{"formula": "fluorinated monoclinic HfO₂(-111) surface (18.3 F/nm²)", "xc": "r²SCAN ΔSCF on r²SCAN+rVV10 geometries", "remark": "its lab check passed, but had no case like this; the surface is metastable, as it has a lower form", "core-level O 1s binding energy (interior line, about 5 Å deep, from the vacuum level, calibrated to one measured line) [eV]": 537.84}
{"formula": "orthorhombic Lu₃Ru₂Ge₃ (lutetium ruthenium germanide)", "sg": "Cmcm", "case": "relaxed using the r2SCAN functional, a the shortest axis and c the longest", "xc": "r²SCAN + SOC", "product ρλ of resistivity and mean free path (constant mean free path, along a) [×10⁻¹⁶ Ω m²]": 20.8, "product ρλ of resistivity and mean free path (constant mean free path, along b) [×10⁻¹⁶ Ω m²]": 41.3, "product ρλ of resistivity and mean free path (constant mean free path, along c) [×10⁻¹⁶ Ω m²]": 60.6, "product ρλ of resistivity and mean free path (constant mean free path, from the conductivity's mean over directions) [×10⁻¹⁶ Ω m²]": 33.8}
{"formula": "clean (110) surface of tungsten", "case": "MoCl5 adsorbed on a full inhibitor layer of ethanol (bound by EtOH → C2H5O* + ½ H2; 6.7 per nm²), less one molecule per cell,, lateral cell area: 1.48 nm²", "xc": "transition-state theory on rev-vdW-DF2//r²SCAN+rVV10", "remark": "not checked against measurements; each molecule is taken to wait as the bound ion; it binds more strongly between the inhibitors; the adsorbed precursor is ionized, so this holds only at about one per cell; the reference layer relaxed to a lower form; with estimated vibrations", "Arrhenius activation energy of molecular desorption (400 °C) [eV]": 1.62, "log10 of the rate constant of molecular desorption in s⁻¹ (250 °C)": 1.2, "log10 of the rate constant of molecular desorption in s⁻¹ (400 °C)": 4.7, "log10 of the rate constant of molecular desorption in s⁻¹ (550 °C)": 6.9}
{"formula": "Al3V", "sg": "I4/mmm", "case": "randomly placed V vacancies, D022 structure, 6.2 per 100 lattice sites, or 25% of the V sites", "xc": "DFT-PBEsol", "density of states at the Fermi level [states/(eV atom)]": 0.34}
{"formula": "5-atom Cu nucleus on an Ir(111) substrate", "case": "most stable configuration found, no reaction with the surface", "xc": "r²SCAN+rVV10", "remark": "this method missed its lab check", "binding energy per atom against isolated adatoms (positive if bound) [eV]": 0.28, "energy to detach one atom as an isolated adatom [eV]": 0.45, "energy per atom relative to the bulk metal [eV]": 0.20, "binding energy per atom against free atoms (positive if bound) [eV]": 3.93, "energy to split into adsorbed clusters of 3 and 2 atoms [eV]": 0.62}
{"formula": "bulk GaN (P63mc) in which beryllium occupies 6.25% of the gallium positions (impurity density 2.7×10²¹ cm⁻³)", "case": "periodic charge-neutral doping, pristine r2SCAN lattice constants, SOC not included", "xc": "LAK on r²SCAN geometries", "remark": "the same calculation in HSE06 missed its lab check", "calculated change in the band gap on doping (between the host-like band edges) [eV]": 0.022}
{"formula": "gaseous Ta(NEtMe)2", "case": "name: bis(ethylmethylamido)tantalum", "xc": "ωB97M-V//ωB97X-D3(BJ)", "remark": "not checked against measurements; a ground state's spin is unsure", "adiabatic ionization energy (the cation is rearranged) [eV]": 5.57, "adiabatic electron affinity [eV]": 0.08, "anion vertical detachment energy [eV]": 0.24}
{"formula": "gaseous WO2I⁻", "case": "singlet, anion of: iododioxotungsten", "xc": "ωB97X-D3(BJ)", "Hirshfeld charge on the W atom [e]": 0.20, "Hirshfeld charge on each O atom [e]": -0.45, "Hirshfeld charge on the I atom [e]": -0.30}
{"formula": "adsorbed SiF₄ on unpassivated Si(100) with a p(2×2) buckled-dimer reconstruction", "case": "coverage 0.85 per nm², reacted: split into SiF3 (on Si) and F (on Si), 1 Si-F bond opened", "xc": "ωB97M-V//r²SCAN+rVV10", "remark": "the same calculation in r2SCAN+rVV10 missed its lab check; other products may be lower", "reactive adsorption energy from the gas (negative if exothermic) [eV]": -1.89}
{"formula": "TiF₄ adsorbed on the N/Ti-terminated TiN(100) surface", "xc": "rev-vdW-DF2", "remark": "this method missed its lab check", "adsorption energy (negative if bound) [eV]": -3.03, "formation energy (against Ti(s), HF(g) and H2(g)) [eV]": -8.73}
{"formula": "a vacancy of O at the 180° domain wall on (100) in polar orthorhombic (Pca21) ZrO2", "case": "with the tetragonal pattern reversed and the polar layers in register, charge +2, defect at (0.25, 0.25, 0.25) of the non-polar parent's cell, 4-fold O site, one defect per 51 Å² of wall, wall moving with oxygen crossing the cation plane", "xc": "r²SCAN+rVV10", "remark": "not checked against measurements", "barrier for the same area of wall without the defect [eV]": 0.077}
{"formula": "gas-phase DEA channel RhH(OAc)₂ + e⁻ → RhH(OAc)⁻ + OAc", "xc": "B2GP-PLYP-D3(BJ)//ωB97X-D3(BJ)", "remark": "not checked against measurements", "thermochemical threshold energy at 0 K [eV]": 2.35}
{"formula": "low quartz (silica)", "case": "nearest-neighbor Va_O–B_Si pair, in the q = +1 charge state", "xc": "DFT-r2SCAN", "remark": "such values missed their lab check; an unsure alignment", "initial-state O 1s binding-energy shift from the perfect crystal (one atom 2.3 Å from the defect's centre) [eV]": 1.24, "initial-state Si 2p binding-energy shift from the perfect crystal (one atom 2.3 Å from the defect's centre) [eV]": 1.81, "initial-state O 1s binding-energy shift from the perfect crystal (mean over 2 atoms 2.5 Å from the defect's centre) [eV]": 1.35, "initial-state O 1s binding-energy shift from the perfect crystal (one atom 2.7 Å from the defect's centre) [eV]": 0.51, "initial-state O 1s binding-energy shift from the perfect crystal (one atom 2.9 Å from the defect's centre) [eV]": 0.59, "initial-state Si 2p binding-energy shift from the perfect crystal (one atom 3.3 Å from the defect's centre) [eV]": 0.80}
{"formula": "gaseous ReBr3", "xc": "ωB97M-V//PBE0-D3(BJ)", "energy of the triplet relative to the quintet [kJ/mol]": 33.8, "energy of the broken-symmetry singlet relative to the quintet [kJ/mol]": 66.7}
{"formula": "the reaction IrH* + H* → Ir* + H2* on Al/Ir-terminated IrAl(110)", "xc": "optB88-vdW//rev-vdW-DF2", "remark": "the same calculation in rev-vdW-DF2 missed its lab check; no saddle was found on the path", "energy of the proposed path's top above the separately adsorbed reactants [eV]": 1.04}
{"formula": "bare InP(110)", "case": "C atom (bonded to O and 2 C; one of 2 alike) of intact adsorbed acetylacetone (enol), coverage 0.68 per nm²", "xc": "r²SCAN ΔSCF on r²SCAN+rVV10 geometries", "remark": "not checked against measurements; less sure, as electrons probably drifted into a level that the hole pulls down", "core-level C 1s binding-energy shift (relative to C bonded to O and 2 C in gaseous Hacac, 1.25, 1.43 and 1.50 Å from its heavy neighbours) [eV]": -0.98, "final-state (screening) part of the C 1s shift (relative to C bonded to O and 2 C in gaseous Hacac, 1.25, 1.43 and 1.50 Å from its heavy neighbours) [eV]": -2.55}
{"formula": "clean (110) surface of copper", "case": "reaction [C4H9S]* + Hf(NMe2)4 → NMe2* + [C4H9S]Hf(NMe2)3 (Hf(NMe2)4 = tetrakis(dimethylamido)hafnium) at a full inhibitor layer of butanethiol (bound by BuSH → C4H9S* + ½ H2; 5.6 per nm²), less one molecule per cell,, lateral cell area: 1.08 nm²", "xc": "optB88-vdW//r²SCAN+rVV10", "remark": "not checked against measurements; a higher saddle may lie on the way; a surface atom is drawn up, over an unknown barrier; an inhibitor lifts off the surface, over an unknown barrier; from a constrained structure, not a true saddle; the true top may be higher", "transition-state energy (relative to the separated reactants) [eV]": 1.13, "activation barrier (from the adsorbed state) [eV]": 2.16}
{"formula": "gaseous MnI(CO)4", "case": "name: tetracarbonyliodomanganese", "xc": "ωB97M-V//ωB97X-D3(BJ)", "remark": "not checked against measurements; the double hybrid and the other functionals disagree", "vertical ionization energy [eV]": 8.65}
{"formula": "free pair of neutral hydrogen and phosphorus atoms", "case": "spin-polarized (unrestricted), lowest state found", "xc": "scalar-relativistic r²SCAN", "expectation value of S² (1.2 Å apart)": 2.01}
{"formula": "a-InGaZnO₄ cooled at a rate of 3 × 10¹² K/s", "case": "O atom (bonded to 2 In, 1 Ga and 1 Zn at 1.97 to 2.24 Å), pristine, quenched model 8", "xc": "r²SCAN with semicore states", "remark": "such values missed their lab check; a learned potential made the glass; the sign means little, as η is near 1", "quadrupole coupling C_Q of ¹⁷O [MHz]": 1.94}
{"formula": "amorphous Ta2O5 with 4.7 OH per nm², carrying the product of O-H* + MoO2Cl2 → O-MoO2Cl* + HCl", "case": "H2 adsorbed, 1.27 nm² cell", "xc": "r²SCAN+rVV10", "remark": "not checked against measurements; one patch of a glass that a learned potential made; the precursor's own reaction is doubtful; the reference surface relaxed to a lower form; the slab has a lower form", "molecular adsorption energy (negative if bound) [eV]": -0.09}
{"formula": "wurtzite ZnO with Mg on 50% of the cation sites", "case": "(0001) film at 0% biaxial strain, one quasi-random Zn24Mg24O48 cell, lowest unconstrained path found for polarization reversal in 48 formula units", "xc": "DFT (LDA)", "remark": "not checked against measurements", "switching barrier [meV per formula unit]": 58.4}
{"formula": "pristine (110) facet of Ta", "case": "ordered monolayer of the carboxylic acid C13H26O2 (R-COOH → RCOO* + ½ H2, R = dodecyl), grafting density 5.21 molecules/nm², 2 per simulation cell", "xc": "optB88-vdW on rev-vdW-DF2 geometries", "remark": "this kind of calculation missed its lab check; such changes were mostly too negative; noisy by about 0.05 eV; a carboxylate has bent over, and binds through its carbon too", "change in work function on coating [eV]": -1.72}
{"formula": "O-doped rock-salt (Fm3̄m) AlN with 6.25% O on the anion sublattice and 2.08% charge-compensating vacancies on the cation sublattice", "case": "Al₄₇N₄₅O₃ supercell, zero stress", "xc": "r²SCAN+rVV10", "volume per cation site [Å³]": 16.37}